Computed values

| compound | functional | remark | refractive index at 1550 nm |
|---|---|---|---|
| amorphous Ge25Sb24Te18Se33 | r²SCAN with HSE06's shift | a learned potential made the glass | 4.247 |
| amorphous Ge9Se80S11 | r²SCAN with HSE06's shift | a learned potential made the glass | 2.497 |
| amorphous Ge20Si14Sb20Te46 | r²SCAN with HSE06's shift | a learned potential made the glass | 4.437 |
| amorphous Sb30P8Te62 | r²SCAN with HSE06's shift | a learned potential made the glass | 4.743 |
| amorphous Si31Te51S18 | r²SCAN with HSE06's shift | a learned potential made the glass | 2.672 |
| amorphous Sn15Ge7As24Te54 | r²SCAN with HSE06's shift | a learned potential made the glass | 4.765 |
| amorphous Si20Ge7Se73 | r²SCAN with HSE06's shift | a learned potential made the glass | 2.234 |
| amorphous In11Te89 | r²SCAN with HSE06's shift | a learned potential made the glass | 4.635 |